First-principles data

SCAN run on lonsdaleite Si, +2.4% [1-100] uniaxial strain finished: wavenumber of the lowest-lying optical phonon at the Brillouin zone centre (negative if imaginary) = 116.4 cm^-1
PBE run on ordered Si₀.₅Ge₀.₅ in Pmm2, no. 25, +1.6% (001) biaxial strain finished: wavenumber of the lowest-lying optical phonon at the Brillouin zone centre (negative if imaginary) = 93.49 cm^-1
PBEsol run on CdZn2S2Se in I-4m2 finished: wavenumber of the lowest-lying optical phonon at the Brillouin zone centre (negative if imaginary) = 59.31 cm^-1
EAM (force field) run on CuMo₃ in R-3m, no. 166 (remark: doubtful: it relaxed to a cell whose proportions differ from the given one's by over 8%) finished: wavenumber of the lowest-lying optical phonon at the Brillouin zone centre (negative if imaginary) = 63.62 cm^-1
PET-MAD-S 1.6 (machine-learned potential) run on β-tin Ge in I4₁/amd, no. 141 finished: wavenumber of the lowest-lying optical phonon at the Brillouin zone centre (negative if imaginary) = 81.81 cm^-1
SevenNet-l3i5 (machine-learned potential) run on Zn₃SeTe₂ in P-3m1, no. 164 finished: wavenumber of the lowest-lying optical phonon at the Brillouin zone centre (negative if imaginary) = -65.95 cm^-1
MACE-MPA-0 (machine-learned potential) run on Mg3Ge2O7 in Cmc21 finished: wavenumber of the lowest-lying optical phonon at the Brillouin zone centre (negative if imaginary) = 74.03 cm^-1
PET-OMat-S+D3(BJ) (machine-learned potential) run on FeTeS in Pmn2₁, no. 31, +2.25% shear deformation between [001] and [100] finished: wavenumber of the lowest-lying optical phonon at the Brillouin zone centre (negative if imaginary) = 129.2 cm^-1